DFT results

RPBE//r²SCAN+rVV10 run on a-SiO2 (4.1 OH/nm²), etch step (*O)SiF3 + PF3(g) → *OPF2 + SiF4(g) (PF3 breaking the last Si-O back bond; once the site has reacted with 2 HF), initial coordination shell of the reacting Si: 3 F at 1.56, 1.57 and 1.57 Å plus 1 O at 1.60 Å, scissile bond 1.60 Å, supercell area 1.45 nm² (remark: not checked against measurements; a better way to the gas may need less; one patch of a glass that a learned potential made; one site of one small amorphous model; the surface is metastable, as it has a lower form) finished: desorption energy of the gaseous product = -0.42 eV